With HSE, we obtain for a (110)-oriented surface of Ir4La8Ba in C2/m, monoclinic (thickness t = 8.2 Å) a calculated bandgap energy of 0.0 eV.
With HSE, we obtain for the (100) surface of Ni5Ga2Si in I4/mmm (9.1 Å film) (remark: doubtful: it includes the strain energy of another functional's geometry) an E_surf of 1.7 J/m^2.